DFT results

With PBEsol on HSE06 geometries, we obtain for a B-vacancy complex (V_Si–B_Si) in diamond cubic silicon (spin-1/2 center with charge 0, near-Cs symmetry) a spin population summed over all B atoms of 0.02 electrons and a spin population summed over all Si atoms of 0.98 electrons.
Calculations on an O atom (bonded to 2 In and 1 Ga at 1.80 to 2.15 Å) in amorphous ternary oxide containing indium and gallium in a mole ratio of 3 to 1 (pristine, quenched model 3) with r2SCAN (remark: such values missed their lab check; a learned potential made the glass) yield a ¹⁷O quadrupole coupling C_Q (eQV_zz/h) of 5.53 MHz and an electric field gradient asymmetry parameter of 0.04.
With DD-r2SCAN, we obtain for the O–O complex (O_i–O_N) in β-silicon nitride (space group P63/m) (lowest formation energy configuration for each q) (remark: its two charges lie on unlike sites or axes; not checked against measurements) a (-/3-) thermodynamic transition level above the valence band edge of 6.30 eV, a pressure coefficient of the (-1/-3) charge transition level with respect to the valence band edge of 11 meV/GPa and a pressure coefficient of the (-1/-3) transition level relative to the conduction band, as depth below the CBM of 3 meV/GPa.
With PBEsol on HSE06 geometries, we obtain for the O–P complex (O_i–P_Si) in low quartz (silica) (charge state 0, total spin 1/2, approximate point group C2) a spin population summed over all O atoms of 1.02 electrons, a spin population summed over all P atoms of -0.02 electrons and a spin population summed over all Si atoms of 0.00 electrons.
With HSE06 on r2SCAN geometries, we obtain for a Zn atom (neighbours O at 1.82, 1.94 and 1.97 Å; nearest metal Ga at 2.67 Å; 1.77 Å from the defect) at an O vacancy (charge +2; the missing O was bonded to 1 Ga and 3 Zn; nearest metals Zn at 1.8 Å, Ga at 2.0 Å, Zn at 2.8 Å, Zn at 2.8 Å and In at 3.5 Å) in amorphous InGaZnO4 with a low mass density of 5.24 g cm⁻³ (remark: such values missed their lab check; a learned potential made the glass; includes a lasting rearrangement of the glass) a ⁶⁷Zn quadrupolar coupling constant C_Q of 49.7 MHz and an electric field gradient asymmetry parameter of 0.73.
With one-shot HSE06 on r2SCAN+rVV10 orbitals and geometries, we obtain for a substrate-free HfO2 film with a thickness of 7 cation layers, cut parallel to the (101) plane of the polar Pca21 crystal (bare slab, polar direction along c) (remark: not checked against measurements) a parent bulk phase energy with the monoclinic (P21/c) bulk set to zero of 71.9 meV per cation.
With r2SCAN, we obtain for a pair of substitutional In and Pt atoms on the Ag sublattice of cubic silver (space group Fm-3m) (supercell of 108 sites, pair distance 4.14 Å, ideal sites 4.11 Å apart, 4 shared host neighbours) a V_rel(pair) − ΣV_rel(isolated defects) of 0.5 Å³, a greatest distance moved by a host atom of 0.04 angstrom, a q_Bader(In) of 0.48 e, a shortest indium-silver distance of 2.92 angstrom, an offset Δr(In) from the lattice site of 0.01 angstrom and a q_Bader(Pt) of -0.52 e.
With RPBE//r2SCAN+rVV10, we obtain for the reaction Mg(C5H5)2(g) + H* → MgC5H5* + C5H6(g) (exchange with a surface group; the molecule's C atom bonds to the surface group's H atom, and the rest of the molecule stays on the surface) at a surface N atom on hydrogen-covered Al0.25Ga0.75N(000-1) (θ_H = 0.75 ML, cell area 1.04 nm²) (remark: not checked against measurements; crowded by its periodic images; includes a rearrangement after desorption; one random arrangement of the alloy) an overall reaction barrier, maximum energy rise from any state to a subsequent state, including product desorption of 1.76 eV.
With binary-encounter-Bethe (BEB) theory on Hartree-Fock orbitals with an ωB97M-V threshold, we obtain for gaseous NbF2Cl (name: chlorodifluoroniobium) (remark: not checked against measurements; Hartree-Fock's electronic state may differ from DFT's) a total ionization cross section at an incident electron energy of 10 eV of 0.0952 Å², a total ionization cross section at an incident electron energy of 12 eV of 0.310 Å², a total ionization cross section at an incident electron energy of 15 eV of 1.06 Å², a total ionization cross section at an incident electron energy of 20 eV of 2.72 Å², a total ionization cross section at an incident electron energy of 30 eV of 5.48 Å² and a total ionization cross section at an incident electron energy of 50 eV of 7.91 Å².
With PBE0-D3(BJ)//ωB97X-D3(BJ), we obtain for electron attachment to an isolated Te(SiH3)2 molecule with dissociation into neutral Te(SiH3) and the SiH3⁻ anion (remark: not checked against measurements) a thermochemical reaction threshold ΔE(0 K) of 1.36 eV.
Calculations on the reaction CH3NH* → CH3N* + H* on Co/Si-terminated CoSi(100) with r2SCAN+rVV10//rev-vdW-DF2 (remark: the same calculation in rev-vdW-DF2 missed its lab check; the slab's lower magnetic state isn't used) yield a reaction barrier measured from the adsorbed reactant of 1.53 eV.
With r2SCAN, we obtain for a Ga atom (bonded to 5 O; 3.51 Å from the defect) at an O vacancy holding one H (charge +1; as H on metal; the missing O was bonded to 1 In and 2 Ga; nearest metals Ga at 1.8 Å, In at 1.9 Å, Ga at 2.2 Å, Ga at 3.6 Å and Ga at 3.7 Å) in a-InGaZnO (In:Ga:Zn = 1:2:1) (remark: not checked against measurements; a learned potential made the glass; includes a lasting rearrangement of the glass; without the cell's charged background, about 0.2 eV higher per unit of positive charge; with the core hole its sign may differ) an initial-state Ga 1s core-level binding energy shift relative to the Ga average in the defect-free film of -0.29 eV and a ΔE_B(Ga 1s, initial state) with respect to the same site in the defect-free cell of 0.00 eV.
With optB88-vdW//rev-vdW-DF2, we obtain for the reaction Mo(acac)3(g) + 27/10 SiH4(g) → Mo(s) + 27/10 SiH3OC(CH3)(CHC(CH3)(O))(g) + 3/10 CO2(g) + 6/5 CH4(g) (acac: acetylacetonate) (remark: this method missed its lab check, putting depositions too far uphill) a ΔE_rxn (electronic) of -0.79 eV, a reaction free energy at 200 °C with each gas at 1 bar of -1.18 eV, a reaction free energy at 300 °C with each gas at 1 bar of -1.31 eV and a reaction free energy at 400 °C with each gas at 1 bar of -1.43 eV.
Calculations on the gas-phase dissociative electron attachment e⁻ + Hf(NMe2)3(OEt) → Hf(NMe2)3⁻ + OEt with B2GP-PLYP-D3(BJ)//ωB97X-D3(BJ) (remark: not checked against measurements; a structure keeps a stray imaginary mode) yield a thermochemical reaction threshold ΔE(0 K) of 5.15 eV.
Calculations on a free-standing (-111) film of 5 cation layers cut from monoclinic (P21/c) ZrO2 (with 4 × (O replaced by NH) on each face per 44 Å² cell) with one-shot HSE06 on r2SCAN+rVV10 orbitals and geometries (remark: not checked against measurements; sensitive to the arrangement of H) yield an IP − IP_bare (each from the bulk valence band edge and averaged over both faces) of -1.71 eV.
With r2SCAN+rVV10, we obtain for atomic N adsorbed on W(110), with half a layer of O in threefold hollows (2×1) (θ = 0.88 nm⁻²) (remark: not checked against measurements; a bond of the surface opens) an electronic adsorption energy ΔE_ads, exothermic negative of -6.21 eV and an E_ad referenced to 0.5 N2 of -1.42 eV.